Q: What does HSE06 ΔSCF on r²SCAN+rVV10 geometries give for an F atom (bonded to Zr of the surface; one of 2 alike) of reacted XeF2 (split into Xe (with no bond to the surface) and 2 × F (on Zr)) on hydroxyl-covered monoclinic ZrO₂(1̄11) with a bridging OH density of 4.5 × 10¹⁴ cm⁻² (areal coverage of 0.75 per square nanometer) (remark: not checked against measurements; other products may be lower)?
A: The F 1s binding energy minus that of F bonded to Xe in gaseous XeF₂ is -3.06 eV.

Task: estimate the r²SCAN result for an O atom (bonded to 2 In and 2 Ga; 2.55 Å from the defect) at an O vacancy holding one H (charge -1; as H on metal; the missing O was bonded to 1 In and 3 Ga; nearest metals Ga at 1.5 Å, Ga at 2.1 Å, Ga at 2.1 Å, In at 2.3 Å and In at 3.5 Å) in amorphous indium-gallium oxide (1:5 In:Ga) (remark: not checked against measurements; a learned potential made the glass; metals trap two of the electrons, and in HSE06 such forms are almost never as stable as charge +1; without the cell's charged background, about 0.2 eV higher per unit of positive charge; with the core hole its sign may differ).
Answer: initial-state O 1s core-level binding energy shift relative to the O average in the defect-free film 0.24 eV and initial-state O 1s core-level binding energy shift relative to the same atom in the defect-free structure -0.16 eV

Task: estimate the harmonic transition-state theory on optB88-vdW//rev-vdW-DF2 result for C₂H₅* decomposition to C₂H₄* + H* over Co/Si-terminated CoSi(100) with 15.4 atoms/nm² of predeposited silicon (1.17 nm² of surface per periodic cell) (remark: the same calculation in rev-vdW-DF2 missed its lab check on clean surfaces' barriers; the surface itself rearranges; the layer rearranges into a higher form than its reference, and a lower one may exist).
Answer: decadic logarithm of the forward rate coefficient in s⁻¹ at 200 °C -3.7, decadic logarithm of the forward rate coefficient in s⁻¹ at 300 °C -0.8, decadic logarithm of the forward rate coefficient in s⁻¹ at 400 °C 1.2 and log10 of the reverse rate constant in s⁻¹ at 300 °C, per site at unit coverages -2.1

Q: What does r²SCAN+rVV10 give for the reaction Ru(tmm)(CO)3 → Ru(tmm)(CO)2* + CO* (Ru(tmm)(CO)3 = tricarbonyl(trimethylenemethane)ruthenium) at a full inhibitor layer of thiophene (bound by thiophene → C4H3S* + ½ H2; 3.9 per nm²), less one molecule per cell, on clean (100) surface of TiN (cell footprint 1.78 nm²) (remark: not checked against measurements)?
A: The reaction energy from the separated reactants to the adsorbed products is -0.08 eV.

Q: What does RPBE//r²SCAN+rVV10 give for the reaction Sc* + 3 F* + 3 Al(CH3)3(g) → Sc vacancy + Sc(CH3)3(g) + 3 AlF(CH3)2(g) at a top Sc atom (originally bonded to 6 F) on six-coordinated surface site of ScF₃(100) (simulation cell with a 1.62 nm² cross-section parallel to the surface) (remark: r2SCAN+rVV10 missed its lab check on which materials etch; includes a rearrangement of the surface; the vacancy's form may be peculiar to r2SCAN+rVV10)?
A: The overall reaction energy per removed atom is 5.93 eV.

Q: What does DD-PBE0 on r²SCAN+rVV10 geometries give for anatase TiO2 with 1 La for Ti and 1 F for O in 8 formula units (lowest arrangement found, stress-free, space group Cm) (remark: not checked against measurements; functionals give different space groups)?
A: The theoretical E_gap is 3.7 eV.

Task: estimate the LDA result for Ti-site-substituted SrTiO₃ in the perovskite structure (5 Zr per 8 f.u.) (monodomain at 0 K and constant strain, one unstressed quasi-random configuration, SG P1, pseudocubic lattice parameters a ≤ b ≤ c) (remark: not checked against measurements; the cell is polar, so this may be a frozen ferroelectric's response; omits the quantum motion that keeps real SrTiO3 non-polar).
Answer: differential permittivity along c averaged over fields from −1 to +1 MV/cm 59.0, electric polarisation induced by a 1 MV/cm field in the less polarisable sense of the c axis 5.12 μC cm⁻², volumetric energy density stored at a c-axis bias of 1 MV/cm of the stiffer polarity 2.54 J/cm³, ΔPc at 1 MV/cm (E ∥ c, softer sense) 5.14 μC cm⁻² and capacitive energy density at a c-axis field of 1 MV/cm (dielectrically softer polarity) 2.56 J/cm³

Task: estimate the r²SCAN result for Cl at the Σ9 symmetric tilt grain boundary with [11̄0] tilt axis and (221) habit plane in fcc Cu (replacing copper 2.2 Å from the grain-boundary plane, one solute atom for every 0.77 nm²) (remark: this method missed its lab check).
Answer: solute binding energy relative to a substitutional site in bulk Cu, negative if bound -0.61 eV